DFT results

When B1 gallium nitride is calculated with r2SCAN+D3(BJ), the energy difference ΔE with respect to the wurtzite phase is 377.0 meV atom⁻¹.

When aluminum nitride (AlN) [#187] is calculated with GGA-PBE, the energy difference ΔE with respect to the wurtzite phase is 814.8 meV atom⁻¹.